[r2SCAN+D3(BJ)-ATM] CdK2S4Sn in No. 82: harmonic mean of the directional hole effective masses = 0.851 m_0
[MVS] Ga2Al2As3Sb in Amm2: harmonic mean of the directional hole effective masses = 0.246 m_0
[r2SCAN-L] Cd2BN2Cl in C2/c: harmonic mean of the directional hole effective masses = 1.051 m_0
[AK13] AlGaSTe2 in No. 9: harmonic mean of the directional hole effective masses = 0.739 m_0
[HSE06] AsCuNaO4 in No. 82 (remark: doubtful): harmonic mean of the directional hole effective masses = 3.396 m_0
[r²SCAN] ScIn2AlN4 in Pmm2: harmonic mean of the directional hole effective masses = 0.535 m_0
[optB88-vdW] CsKMgSe2 in No. 119: harmonic mean of the directional hole effective masses = 1.663 m_0
[r²SCAN] Ag2CuTe4V in No. 111: harmonic mean of the directional hole effective masses = 0.598 m_0
[HISS] ClF3Li2Pd in No. 38 (remark: doubtful): harmonic mean of the directional hole effective masses = 0.941 m_0
[r²SCAN] K2YInO4 in P2/m (remark: doubtful): harmonic mean of the directional hole effective masses = 1.344 m_0
[HSE06] Mn2O6SnZn in No. 146: harmonic mean of the directional hole effective masses = 1.269 m_0, maximum spin magnetic moment on a single atom = 4.317 μ_B
[PBEsol] Ba2H2Se in No. 139: harmonic mean of the directional hole effective masses = 1.450 m_0, Hill-averaged shear modulus G_H = 18.56 GPa, VRH Young's modulus = 47.84 GPa, elastic tensor component C11 = 79.81 GPa, elastic tensor component C12 = 14.96 GPa
[LDA] RbTaSCl4 in C2 (remark: doubtful): harmonic mean of the directional hole effective masses = 1.980 m_0
[r2SCAN-L] CaPbS2 in No. 166: harmonic mean of the directional hole effective masses = 0.367 m_0
[PBEsol] Hf2N2Te in No. 71: harmonic mean of the directional hole effective masses = 0.652 m_0, Hill-averaged shear modulus G_H = 55.92 GPa, VRH Young's modulus = 146.1 GPa, ν (Hill average) = 0.306, polycrystalline P-wave velocity = 4.685 km/s
[LDA] HfZr2S3Se3 in P3m1: harmonic mean of the directional hole effective masses = 0.283 m_0
[r²SCAN] PbS4Si in No. 82: harmonic mean of the directional hole effective masses = 0.755 m_0, Hill-averaged shear modulus G_H = 10.85 GPa, VRH Young's modulus = 27.12 GPa, elastic tensor component C11 = 32.08 GPa, elastic tensor component C12 = 1.73 GPa
[LDA] Cd2MgO4Zn in No. 74 (remark: doubtful: the gap is so narrow that the bands may be inverted): harmonic mean of the directional hole effective masses = 0.716 m_0
[EV93] K4NiP2S8 in No. 2 (remark: doubtful): harmonic mean of the directional hole effective masses = 9.186 m_0
[rVV10] H2As2ZrO6 in P-3 (remark: doubtful): harmonic mean of the directional hole effective masses = 1.036 m_0
[HSE06] In2GaAlAsSb3 in Cm: harmonic mean of the directional hole effective masses = 0.104 m_0, Ga3AlAsSb3–In3AlAsSb3 mixing energy (Cm endmembers as reference) = -4.221 meV/atom
[PBEsol] LiNaRb2S2 in No. 5 (remark: doubtful): harmonic mean of the directional hole effective masses = 0.871 m_0
[MN15-L] AtCl2Li3 in No. 44 (remark: doubtful): harmonic mean of the directional hole effective masses = 0.869 m_0
[PBEsol] Br6SnZn in No. 148: harmonic mean of the directional hole effective masses = 0.501 m_0, Hill-averaged shear modulus G_H = 14.16 GPa, VRH Young's modulus = 35.77 GPa, elastic tensor component C11 = 37.49 GPa, elastic tensor component C12 = 11.40 GPa
[r²SCAN] Ge3S2Sn3Te4 in No. 8: harmonic mean of the directional hole effective masses = 0.252 m_0, Hill-averaged shear modulus G_H = 18.35 GPa, VRH Young's modulus = 45.38 GPa, ν (Hill average) = 0.237, polycrystalline P-wave velocity = 3.092 km/s, polycrystalline shear wave velocity = 1.816 km/s
[PBEsol] C4Si3Ti in No. 156: harmonic mean of the directional hole effective masses = 0.724 m_0, Hill-averaged shear modulus G_H = 91.09 GPa, VRH Young's modulus = 237.9 GPa, elastic tensor component C11 = 414.4 GPa, elastic tensor component C12 = 111.5 GPa
[r²SCAN] GePb3Sn2Te6 in No. 1 (remark: doubtful): harmonic mean of the directional hole effective masses = 0.209 m_0
[r²SCAN] Ag2CdGeCl6 in R3: harmonic mean of the directional hole effective masses = 1.527 m_0
[TASK] Ba2CaNa3P2Sb in No. 38: harmonic mean of the directional hole effective masses = 0.562 m_0
[r²SCAN] ZnTl2SiSe4 in I-42m: harmonic mean of the directional hole effective masses = 0.624 m_0
[r²SCAN] F2La2OSe in No. 166: harmonic mean of the directional hole effective masses = 1.233 m_0
[PBEsol] BrI5KNa2Y in No. 1 (remark: doubtful): harmonic mean of the directional hole effective masses = 1.465 m_0